Computed values

When oxygen vacancy near the Al2SiO5/GaN(0001) interface (2.6 Å into amorphous Al2SiO5 from interface 1 (Ga face, (0001), of GaN), site bonded to 2 Si) is calculated with HSE06 hybrid DFT (remark: one site in one model; a metastable level; a nearby site is lower; a lower state of another sort isn't counted; not converged with the cell's size; this method missed its lab check), the energy of the +1/0 transition level relative to the valence-band edge of GaN is 2.15 eV, the thermodynamic transition level (+1/0), energy below the conduction band edge of GaN is 1.06 eV, the defect level (+1/0) above EV of a-Al2SiO5 is 2.98 eV and the Ec − E(+1/0), amorphous Al2SiO5 is 2.74 eV.
When an N dangling bond (backed by two Si) with S in place of the N near the interface of Si3N4 on the polar faces of GaN (2.7 Å into the amorphous Si3N4 from interface 1, the Ga face, (0001), of GaN against Si3N4) is calculated with TASK (remark: one site in one model; a metastable level in HSE06; the glass itself may hold the carrier; the same calculation in HSE06 missed its lab check), the energy of the +2/+1 transition level relative to the valence-band edge of GaN is 0.87 eV.
We ran r2SCAN meta-GGA on Ga_Si near the SiO2/GaN polar-face interfaces (a-SiO2/GaN(000-1) N-face, interface 2, 1.3 Å into the a-SiO2, site bonded to 1 N and 3 O) (remark: one site in one model; a metastable level in HSE06; involves a charge at which the stack's own anions bond to each other; the same calculation in HSE06 missed its lab check) and found that its energy of the +1/0 transition level relative to the valence-band edge of GaN is 0.79 eV.